{"compound": "amorphous phase of In-Ga-Zn-O with 1:2:1 cation stoichiometry", "system": "Ga atom (bonded to 5 O; 3.15 Å from the defect) at an O vacancy with one H 2.4 Å away (charge -1; as H on metal; the missing O was bonded to 3 Ga; the metals nearest to the vacant site are Ga at 1.4 Å, Zn at 2.0 Å, Ga at 2.3 Å, Zn at 3.0 Å and Ga at 3.2 Å)", "method": "LAK on r2SCAN geometries", "remark": "such values missed their lab check; a learned potential made the glass; metals trap two of the electrons, and in HSE06 such forms are almost never as stable as charge +1", "quadrupole coupling C_Q of ⁷¹Ga [MHz]": 26.8}